First-principles data

Task: estimate the r2SCAN+rVV10//rev-vdW-DF2 result for CH2C(CH2)NC* → CH2CCH2* + CN* on Ni-terminated δ-Ni2Si(100) (b < a < c) (remark: not checked against measurements).
Answer: reaction energy (each species adsorbed separately) -0.02 eV

Q: What does r2SCAN-D4//ωB97X-D3(BJ) give for the gas-phase dissociative electron attachment e⁻ + HfCl3(OPh) → HfCl3⁻ + OPh (remark: not checked against measurements)?
A: The thermochemical threshold energy at 0 K is 3.34 eV.

Task: estimate the DFT-LDA result for polar orthorhombic (Pca21) HfO2 with Sc on 3.12% of the cation sites and H on 1.56% of the anion sites (stress-free, one quasi-random Hf31ScO63H cell) (remark: not checked against measurements).
Answer: lattice constant a 5.177 Å, lattice constant b 4.976 Å and lattice constant c 4.999 Å

Task: estimate the HSE06 hybrid DFT result for substitutional scandium (Sc(Si)) in diamond cubic Si in #227 (charge 0, spin 1/2, about Cs symmetry, nucleus: Si with 4 Si at 2.35 to 2.36 Å, 5.56 Å from the atom with the most spin, mean of 3 alike) (remark: sensitive to the k-mesh; the isotropic part lacks core polarization).
Answer: isotropic ²⁹Si hyperfine coupling a -15.5 MHz and axial ²⁹Si hyperfine coupling b (A∥ = a + 2b) -3.07 MHz